DFT results

Compound & Space group & System & Theory & Remark & Result \\
\hline
SrHfO3 & Cmcm & Na substituting for Sr (4-fold site), 25% Na & HSE06 & - & calculated HOMO-LUMO gap 0.000 eV; net magnetic moment of the simulation cell (spin only) 1 μ_B; largest on-site spin moment 0.284 μ_B \\
AuAsTe & C2/m & (0 0 1) surface plane, thickness t = 6.6 Å & HSE06 & - & calculated minimum direct energy gap 1.592 eV \\
MnTi9Ge7 & P-31m & widely separated impurity pair & r2SCAN & - & DOS near EF (about ±0.4 eV) 0.600 states/eV per atom; spin polarization ratio near the Fermi energy 3.14 %; largest on-site spin moment 3.363 μ_B; pair association energy (negative favors association) -0.032 eV \\
Ga2GeBi & I-42d & neutral interstitial Ar (Ar_i), 32-site supercell, all Δμ = 0 relative to the elemental phases & r2SCAN & doubtful: it includes the strain energy of another functional's geometry & formation enthalpy 2.31 eV \\